Cr$_{2}$Rh$_{3}$ (I4/mmm)
functional: DFT-r2SCAN
ρλ along the worst axis: 15.4 ×10⁻¹⁶ Ω m²

ZrPS (P4/nmm)
functional: DFT-r2SCAN
ρλ along the worst axis: 76.5 ×10⁻¹⁶ Ω m²

LaY$_{2}$ (C2/m)
functional: DFT-r2SCAN
ρλ along the worst axis: 45.0 ×10⁻¹⁶ Ω m²

Hf$_{4}$ZnIn$_{2}$ (Cmmm)
functional: DFT-r2SCAN
ρλ along the worst axis: 56.7 ×10⁻¹⁶ Ω m²